First-principles data

When Al on Ge's site next to N on O's site in rutile GeO2 (space group P42/mnm) (charge +1, spin 1/2, about C1 symmetry, nucleus: Ge with 6 O at 1.82 to 2.03 Å, 2.78 Å from the atom with the most spin) is calculated with r2SCAN on HSE06 geometries (remark: this charge is never the stable one; the isotropic part lacks core polarization), the isotropic ⁷³Ge hyperfine constant is -9.36 MHz and the ⁷³Ge dipolar hyperfine constant T (A∥ = a_iso + 2T) is -0.90 MHz.
When Mg on a lattice site in diamond-cubic Ge (space group Fd-3m) (at the measured lattice, charge -1, spin 1/2, about Cs symmetry, nucleus: Ge with 3 Ge at 2.42 Å and 1 Mg at 2.57 Å, with the most spin) is calculated with DFT-HSE06 (remark: not fully relaxed; probably depends on the cell's size; sensitive to the k-mesh; the isotropic part lacks core polarization), the isotropic ⁷³Ge hyperfine constant is -18.7 MHz and the ⁷³Ge dipolar hyperfine constant T (A∥ = a_iso + 2T) is -13.0 MHz.